Calculated properties

formula & symmetry & method & remark & net spin moment [μB/atom] \\
\hline
Fe$_{2}$MoO$_{6}$ & I4$_{1}$md & r2SCAN+U & - & 0.00 \\
NdFeC2 & Cc & r2SCAN & 4f moments left out & 0.00 \\
MnN & P6$_{3}$/mmc & r2SCAN+rVV10 & - & 0.00 \\
LBO (LiB3O5) & Pna21 & r2SCAN & - & 0.00 \\
Ga5Ge2 & P4/mmm & r2SCAN & - & 0.00 \\
ZnBe$_{2}$Si$_{3}$N$_{6}$ & Cm & r2SCAN & - & 0.00 \\
ScCoB$_{4}$ & Pbam & r2SCAN & - & 0.00 \\
MnFe3O2(PO4)2 & C2 & r2SCAN+U & - & 0.00 \\